Calculated properties

## (114) Be4Te3Se surface [P-4m2]
r²SCAN results
surface formation energy: 0.43 J/m^2

## (113) CuMnFeO4 surface [P4122]
r²SCAN results
remark: may be polar
surface formation energy: 1.23 J/m^2